Simulation summary

Q: What does PBEsol give for NaZnSb (space group P6̄m2)?
A: The B0 is 30 GPa.

Q: What does HSE06 give for Rb2TiF4Cl2 (space group C2/m)?
A: The B0 is 15 GPa.

Q: What does GFN1-xTB (tight binding) give for In4P2AsSb (space group I-4)?
A: The B0 is 59 GPa.

Task: estimate the PBEsol result for Sc₂Pd₄ZnGa (space group P4/mmm).
Answer: B0 143 GPa

Q: What does HSE06 give for TiPt₅P (space group P4/mmm)?
A: The B0 is 248 GPa.

Q: What does PBEsol give for ZrPd2Si2 (space group I4/mmm)?
A: The B0 is 177 GPa.

Task: estimate the SevenNet-l3i5 (machine-learned potential) result for Sr₂CaAlN₃ (space group P4/mmm).
Answer: B0 65 GPa

Q: What does r2SCAN give for MoPt2-type CrNi₂ (space group Immm)?
A: The B0 is 258 GPa.

Task: estimate the r2SCAN result for Sn3As2S6 (space group P-3).
Answer: B0 33 GPa

Task: estimate the MACE-MPA-0 (machine-learned potential) result for Nb₂NiAl₈ (space group P4/mmm).
Answer: B0 129 GPa

Q: What does PBEsol give for Ta₂NbVN₄ (space group Pmm2)?
A: The B0 is 348 GPa.

Q: What does EAM (force field) give for Pd₂CoAu (space group P4/mmm)?
A: The B0 is 184 GPa.

Task: estimate the SevenNet-l3i5 (machine-learned potential) result for ZnAlAsO (space group Pca21).
Answer: B0 76 GPa

Task: estimate the PET-OMat-S (machine-learned potential) result for Zr3MoAu2 (space group P4/mmm).
Answer: B0 132 GPa

Task: estimate the PBEsol result for Mg₃Cd₃Pt₄Au₂ (space group I4/mmm).
Answer: B0 134 GPa

Q: What does HSE06 give for YScInAl (space group P4mm)?
A: The B0 is 68 GPa.

Q: What does HSE06 give for AlTiPt₆ (space group P4/mmm)?
A: The B0 is 255 GPa.

Task: estimate the PET-OMat-S (machine-learned potential) result for Y₄Rh₄Pb₃Si (space group I4mm).
Answer: B0 75 GPa

Q: What does EAM (force field) give for Pd₂Ag₃ (space group C2/m)?
A: The B0 is 132 GPa.

Task: estimate the r2SCAN result for In₃AlSb₂Te₆ (space group C2/m).
Answer: B0 32 GPa

Q: What does PBEsol give for MnInGaTe4 (space group I-4) (remark: not the ground state)?
A: The B0 is 30 GPa.

Q: What does r2SCAN give for Cu₃ZnO₄ (space group P4̄3m)?
A: The B0 is 154 GPa.

Task: estimate the LDA result for K₂Li₂SeS (space group Imma).
Answer: B0 33 GPa

Task: estimate the PET-OMat-S (machine-learned potential) result for NaLi2LaP2 (space group P-3m1).
Answer: B0 50 GPa

Task: estimate the PBEsol result for Sc₂Ru₃Ir (space group R3̄m).
Answer: B0 216 GPa

Q: What does PBEsol give for Y₂AgSi (space group Amm2)?
A: The B0 is 80 GPa.

Q: What does PET-OMAD-S (machine-learned potential) give for MgAuSb (space group F4̄3m)?
A: The B0 is 70 GPa.

Task: estimate the PBEsol result for chalcopyrite MgSnAs₂.
Answer: B0 51 GPa

Task: estimate the r2SCAN result for GeV₃C₃Sn (space group Amm2).
Answer: B0 139 GPa

Q: What does MACE-MPA-0 (machine-learned potential) give for TaNbN (space group P4/nmm)?
A: The B0 is 305 GPa.

Q: What does PBEsol give for CaMgYWO₆ (space group Cm)?
A: The B0 is 159 GPa.

Q: What does PET-OMat-S (machine-learned potential) give for Ga₅AlPBi₅ (space group P3m1)?
A: The B0 is 37 GPa.